Q: What does transition-state theory on RPBE//r2SCAN+rVV10 give for the reaction O-H* + O-SnMe3* → (O)2SnMe2* + CH4 (later ligand exchange; following O-H* + SnMe4 → O-SnMe3* + CH4; the grafted Sn is bonded to one O of the surface) on hydroxylated rutile SnO₂ (110) surface with terminal and bridging OH densities of 4.7 and 4.7 nm⁻² respectively (1.29 nm² surface cell) (remark: r2SCAN+rVV10 missed its lab check on barriers; sensitive to the slab's thickness)?
A: The log10 of the rate constant in s⁻¹ at 100 °C is -1.2, the log10 of the rate constant in s⁻¹ at 200 °C is 1.7, the log10 of the rate constant in s⁻¹ at 300 °C is 3.5 and the log10 of the rate constant in s⁻¹ at 400 °C is 4.8.

Task: estimate the DFT (r2SCAN) result for an O atom (bonded to 1 In and 2 Ga; 3.78 Å from the defect) at an O vacancy (charge +2; the missing O was bonded to 1 In, 2 Ga and 1 Zn; nearest metals In at 2.1 Å, Zn at 2.3 Å, Ga at 2.4 Å, Ga at 2.4 Å and In at 2.8 Å) in amorphous In-Ga-Zn-O (In:Ga:Zn = 1:3:2) (remark: not checked against measurements; a learned potential made the glass; without the cell's charged background, about 0.2 eV higher per unit of positive charge; with the core hole its sign may differ).
Answer: initial-state chemical shift of the O 1s binding energy from its mean in the defect-free film -0.04 eV and O 1s binding energy shift without final-state effects, relative to the same atom in the absence of the defect -0.04 eV

Q: What does LAK on r2SCAN geometries give for an O atom (bonded to 3 In; 2.72 Å from the defect) at an O vacancy holding one H (charge -1; as H on metal; the missing O was bonded to 3 Ga; nearest metals Ga at 1.7 Å, Ga at 1.7 Å, Ga at 1.7 Å, Ga at 3.5 Å and Ga at 3.7 Å) in amorphous In-Ga-Zn-O (In:Ga:Zn = 1:4:1) (remark: such values missed their lab check; a learned potential made the glass; metals trap two of the electrons, and in HSE06 such forms are almost never as stable as charge +1)?
A: The electric quadrupole coupling constant C_Q of the O-17 nucleus is 5.48 MHz.

Q: What does r2SCAN with a full core hole give for an O atom (neighbours Ga at 1.92 Å (which has 4 O), Zn at 1.97 Å (4 O), Zn at 1.99 Å (4 O), Zn at 2.05 Å (4 O); 2.48 Å from the defect) at an O vacancy (charge +2; the missing O was bonded to 1 In and 3 Zn; nearest metals Zn at 2.0 Å, Zn at 2.0 Å, Zn at 2.3 Å, In at 2.4 Å and In at 3.3 Å) in amorphous In-Ga-Zn-O (In:Ga:Zn = 1:1:2) (broadened by 1 eV, energy scale aligned to the experimental peak of ZnO) (remark: not checked against measurements; a learned potential made the glass; includes a lasting rearrangement of the glass)?
A: The O K-edge XANES peak height (absolute cross section, peak 1 of 3) is 1.04 Mb, the cross section at the 2nd of 3 maxima in the O K-edge NEXAFS is 1.05 Mb and the O K-edge XANES intensity at the top of peak 3 of 3 (as a cross section) is 0.40 Mb.

Task: estimate the hybrid DFT (HSE06) result for silicon at the oxygen position (SiO) in t-HfO₂ (μi = μi(pure element) for every species) (remark: an unsure finite-size correction; not checked against measurements).
Answer: defect formation energy at mid-gap 1.28 eV

Task: estimate the ωB97M-V/SMD//B3LYP-D4 result for aqueous Si–N bond cleavage in Si(NH₂)F₂-N(SiH₃)₂ (Si3N4 cluster model) by H2O with the assistance of NH₃ (1 M etchant, 3 more waters treated explicitly, associative channel) (remark: this method missed its lab check; the change with temperature is unreliable; ωB97M-V's Si-N barriers are far below those from measured etch rates).
Answer: maximum Gibbs energy rise from the reactants or any minimum to a later transition state at 80 °C 44.6 kJ mol⁻¹ and log10 of the pseudo-first-order Eyring rate constant per bond in s⁻¹ at 80 °C and 1 mol/L etchant 6.3

Task: estimate the r2SCAN ΔSCF on r2SCAN+rVV10 geometries result for a C atom (in a molecule with no bond to the surface; bonded to 3 H and C) of intact adsorbed EtCOOH on β-Si₃N₄(0001) slab terminated by 6.0 NH₂ and 6.0 NH per square nanometer of surface (coverage = 0.67/nm2) (remark: its lab check passed, but had no case like this).
Answer: C 1s binding energy (referenced to the vacuum level of the adsorbate-free surface, calibrated to one measured line) 289.21 eV

Q: What does hybrid DFT (HSE06) give for a Zn atom (bonded to 2 O at 1.93 to 1.96 Å, 1 Zn at 2.57 Å and 1 Al at 2.64 Å; 1.7 Å from the defect's centre; 0.7 Å into the amorphous In3GaZn2O8 from the interface) at an O vacancy (charge 0; 0.4 Å into the amorphous Al2O3 from the interface) in a stack of Al₂O₃ on In₃GaZn₂O₈ (both amorphous) (remark: one small model of the interface)?
A: The IAO-derived net atomic charge q(Zn) in the ground state is 1.32 e.

Task: estimate the rev-vdW-DF2 result for the reaction cyclo[CH2CH2CH2CHCHCH]* → chd* + H* on Si/Ti-terminated Ti5Si3(0001) (chd: 1,3-cyclohexadiene) (remark: the program warned about an electronic state).
Answer: breaking C-H bond distance at the TS 1.67 Å, transition-state imaginary-mode wavenumber with immobile slab atoms, sign dropped 826 cm⁻¹, Bader charge on the adsorbate in the transition state (net) -1.12 e and ZPE difference between transition state and initial state -0.16 eV

Task: estimate the r2SCAN+rVV10 result for a C atom (in C10H8Mg; bonded to H, 2 C and Mg; one of 5 alike) of reacted MgCp2 (split into C10H8Mg (on Ta) and 2 × H (on Ta)) on pristine tantalum (110) substrate (coverage = 0.81/nm2) (remark: other products may be lower).
Answer: interatomic distance between bonded C and H atoms 1.08 Å, smallest bonded C–C distance 1.40 Å, max. C-C bond distance 1.41 Å, interatomic distance between bonded C and Mg atoms 2.43 Å and vertical distance above the highest heavy atom of the adsorbate-free surface 3.8 Å

Q: What does ωB97X-D3(BJ) give for the gas-phase silylation Rh(hfac)(CO)2 + SiH2Cl2 → Rh(SiHCl2)(CO)2 + Hhfac (Hhfac: hexafluoroacetylacetone (enol), hfac: hexafluoroacetylacetonate)?
A: The Rh–Si internuclear separation for the new bond in the first-listed product is 2.26 Å, the BO_Mayer(Rh–Si) of the new bond in product 1 is 0.86 and the Hirshfeld charge q(Rh) in the first product is 0.06 e.

Task: estimate the r2SCAN+rVV10 result for the ligand transfer O* + SiF4 → O-SiF3* + F*, which hands F to a top Si atom (originally bonded to 4 O) on amorphous SiO2 with 1.4 free OH per nm² (1.45 nm² cell) (remark: not checked against measurements; one patch of a glass that a learned potential made; the site is in a strained three-membered ring; the surface is metastable, as it has a lower form).
Answer: adsorption energy of the unreacted molecule (negative = exothermic) -0.53 eV and E(product) − E(separated reactants) -1.94 eV

Q: What does rev-vdW-DF2//r2SCAN+rVV10 give for Ge(100)-(2×1) with one Cl on each dimer atom and adsorbed RuO₄ (adsorbed as the whole molecule, 0.78 per square nanometre) (remark: not checked against measurements; at best metastable, as a reacted form is lower in r2SCAN+rVV10; a bond of the surface opens)?
A: The adsorption energy (negative if bound) is -0.62 eV.

Task: estimate the RPBE//rev-vdW-DF2 result for the reaction RuCl4* → RuCl3* + Cl* on Ru(0001) precovered with 4.9 C2H5 per nm² (1.02 nm² cell) (remark: the layer has a lower arrangement that the search missed; the barrier may be too high, as the path starts above the reactants' lowest state; the layer rearranges into a higher form than its reference, and a lower one may exist; the search may have missed a lower arrangement of the layer; any barrier to entering the layer is left out).
Answer: ETS − E(gas-phase reactant) -0.28 eV

Q: What does ωB97X-D3(BJ) give for the reactant complex of the gas-phase reaction Si(CH3)3(NHSi(CH3)3) + Si(NH2)(OSiH3)3 → Si(CH3)3(NH2) + Si(CH3)3(NHSi(OSiH3)3) (singlet; second reactant: a molecular model of an amino group on oxide; surface modeled: silicon oxynitride)?
A: The Si–N distance for the longer bond formed in the reaction is 3.86 Å and the silicon–nitrogen Mayer bond order for the longer bond formed during the reaction is 0.00.

Task: estimate the r2SCAN+rVV10 result for a free-standing (101) film of 6 cation layers cut from anatase (I41/amd) TiO2 (2×1 cell, bare, doped with 2 In for Ti and 1 O vacancy per 39 Å² cell, dopants in the middle layers) (remark: not checked against measurements).
Answer: solution energy (taking up bixbyite In2O3 and giving off rutile TiO2) 1.449 eV per In and absolute change in vacuum-level offset upon doping 0.03 eV